With r2SCAN+rVV10, we obtain for the Pt-Zn compound PtZn₃ (Pmmn) a D(E) averaged from about 0.4 eV below to about 0.4 eV above EF of 0.258 states/eV per atom.